DFT results

We ran r²SCAN+rVV10 on lead-doped HfO2 in the polar Pca2_1 phase, Pb on 6.25% of cation sites with compensating V_O on 3.12% of O sites (unstressed, one Hf30Pb2O62 special quasi-random structure, single-domain, long axis labelled 1, positive 3 along the polarization relative to the fluorite parent phase) (remark: not checked against measurements) and found that its piezoelectric charge constant d33 is -1.8 pm/V, its piezoelectric charge constant d31 is -3.0 pm/V, its piezoelectric charge constant d32 is -2.9 pm/V, its piezoelectric charge constant d15 is -2.8 pm/V, its piezoelectric charge constant d24 is 5.9 pm/V and its d33,f (clamped film, along c) is -3.59 pm/V.